Computed values

1. orthorhombic intermetallic Fe₃Ir (space group Immm, #71): DFT-r2SCAN magnetisation 2.18 T, spin polarisation at Fermi level -10 %
2. cubic cobalt platinum oxide (Co₂Pt₂O₇) (space group Fd3̄m, #227): r2SCAN+U magnetisation 0.41 T, spin polarisation at Fermi level 100 %